Calculated properties

| formula | symmetry | system | method | remark | result |
|---|---|---|---|---|---|
| SnWTe4 | P-6m2, #187 | -1.5% equibiaxial strain in (0001) | rev-vdW-DF2 | doubtful | strain energy Es 4.216 meV/atom |
| CaCdSn | P-62m, #189 | under +1.12% shear between [11-20] and [1-100] | PET-MAD-S 1.6 (machine-learned potential) | - | strain energy Es 0.245 meV/atom; σ_shear 0.298 GPa |